{"compound": "ScSe", "system": "(001) film, about 8 Å thick, with Pb for the outermost Sc", "method": "DFT-PBEsol", "mean distance to the closest neighbouring atom [Å]": 2.782, "vertical distance between the top and bottom atoms [Å]": 7.729, "minimum distance d_min from a substitution site to any atom in the rest of the slab [Å]": 2.930}
{"compound": "rhombohedral ordered CdS₀.₅Se₀.₅", "space_group": "No. 166", "system": "(112̄0) face, 7.9 Å thin film", "method": "DFT-PBE", "E_vac − E_VBM [eV]": 5.2}
{"compound": "monoclinic C3 Cd2 Mg1 N6", "space_group": "No. 12", "system": "(010) face, 5.2 Å thin film", "method": "DFT-r2SCAN", "surface energy σ [J/m^2]": 0.6}
{"compound": "orthorhombic Mo1 N2 Ta1", "space_group": "No. 25", "system": "neutral Ta_Mo defect, 32-atom supercell", "method": "DFT-PBE", "average outward displacement of the defect's nearest neighbors [Å]": -0.013, "largest host-atom relaxation distance [Å]": 0.020}
{"compound": "tetragonal H1 Mo1", "space_group": "No. 131", "system": "F_H defect, 6.25% F-doped", "method": "DFT-PBE", "a-axis lattice constant [Å]": 2.989, "c [Å]": 4.387, "mean distance between the dopant and its 4 nearest neighbours [Å]": 2.178, "ΔV/V (per-atom volumes) [%]": 3.127}
{"compound": "ZrTi2N3", "space_group": "C2/m", "system": "Hf substituting for Zr, 1 in 5", "method": "vdW-DF-cx", "remark": "doubtful: it includes the strain energy of another functional's geometry", "substitution energy [eV]": -0.1}
{"compound": "Hf1 S1 Se1", "system": "neutral V_Hf defect (next to 1 S and 5 Se) in a sheet, 27-atom simulation cell, with respect to the elemental phases", "method": "MACE-MPA-0 (machine-learned potential)", "formation energy [eV]": 6.2}
{"compound": "C54 titanium disilicide", "space_group": "No. 70", "system": "(001) face, 6.4 Å thin film", "method": "DFT-PBEsol", "mean distance to the closest neighbouring atom [Å]": 2.534, "film thickness measured between the outermost atomic centers [Å]": 4.307, "shortest interatomic distance [Å]": 2.517}